Computed values

When Ru diffusion along the coincidence interface of Cu(111) with Ru(0001) (near-coincidence match 13:12, rotated through 16.1°, Ru layer strained in plane by -2.7% and -2.7%) is calculated with DFT (r2SCAN) (remark: this method missed its lab check; an idealized interface), the vacancy-mediated migration barrier of substitutional Ru on Cu sites along [1̄01], as an Ru–vacancy pair is 0.94 eV and the vacancy-mediated migration barrier of substitutional Ru on Cu sites along [12̄1], as an Ru–vacancy pair is 0.94 eV.

When a Nb adatom on Rh(100) is calculated with DFT-PBEsol (remark: the same calculation in r2SCAN+rVV10 missed its lab check on barriers; the adatom is metastable, as it's lower once it enters or rearranges the surface), the adatom migration barrier for hopping in the most favourable direction is 1.095 eV and the surface exchange barrier is 1.259 eV.